DFT results

When gaseous SeEt2 (name: diethylselenium) is calculated with r²SCAN-D4//ωB97X-D3(BJ) (remark: not checked against measurements), the adiabatic ionization energy is 7.87 eV. When gaseous RuMeCl (name: chloro(methyl)ruthenium) is calculated with B2GP-PLYP-D3(BJ)//ωB97X-D3(BJ) (remark: not checked against measurements; a ground state's spin is unsure), the adiabatic ionization energy is 8.16 eV, the vertical electron affinity is 2.05 eV and the adiabatic electron affinity is 2.15 eV. When gaseous Et2O (name: diethyl ether) is calculated with r²SCAN-D4//ωB97X-D3(BJ), the adiabatic ionization energy is 9.01 eV. We ran B2GP-PLYP-D3(BJ)//ωB97X-D3(BJ) on gaseous Mo(CO)4(N2) (name: tetracarbonyl(dinitrogen)molybdenum) (remark: not checked against measurements) and found that its adiabatic ionization energy is 8.23 eV, its vertical electron affinity is 1.56 eV, its adiabatic electron affinity is 1.78 eV and its anion vertical detachment energy is 1.91 eV. When gaseous (CH2SiH3)2 (name: 1,4-disilabutane) is calculated with r²SCAN-D4//ωB97X-D3(BJ), the adiabatic ionization energy is 8.88 eV. We ran ωB97M-V//ωB97X-D3(BJ) on gaseous Al(SiCl3)Cl (name: chloro(trichlorosilyl)aluminium) (remark: not checked against measurements) and found that its adiabatic ionization energy is 7.09 eV. We ran ωB97M-V//ωB97X-D3(BJ) on gaseous GeCl(PMe3) (name: chloro(trimethylphosphine)germanium) (remark: not checked against measurements) and found that its adiabatic ionization energy is 6.01 eV. When gaseous SiF2Cl (name: chlorodifluorosilyl radical) is calculated with B2GP-PLYP-D3(BJ)//ωB97X-D3(BJ), the adiabatic ionization energy is 8.54 eV and the adiabatic electron affinity is 2.55 eV.